First-principles data

When a free-standing (110) film of 8 cation layers cut from monoclinic (P21/c) Hf0.5Zr0.5O2 (Hf and Zr in alternate planes, with 3 NH3 taken up on each face per 38 Å² cell) is calculated with one-shot HSE06 on r2SCAN+rVV10 orbitals and geometries (remark: this method missed its lab check; some molecules are loosely bound and turn easily; sensitive to the arrangement of H; the k-mesh can miss a band edge), the E_vac − E_VBM(bulk) on the side with the higher vacuum level is 6.27 eV and the ionisation potential from the bulk valence band maximum at the lower-vacuum-level face is 6.22 eV.